Simulation summary

gallium nitride, P interstitial (P_i) by DFT-r2SCAN (remark: the spin is unsure; a lower state may be missing; the guest may have taken a host atom's site) => no. of unpaired e⁻ (charge +5) 0.0
wurtzite BeO in P63mc, interstitial P by DFT-r2SCAN (remark: the spin is unsure; a lower state may be missing) => no. of unpaired e⁻ (charge +5) 0.0, no. of unpaired e⁻ (charge +1) 0.0, no. of unpaired e⁻ (charge 0) 1, no. of unpaired e⁻ (charge -1) 0.0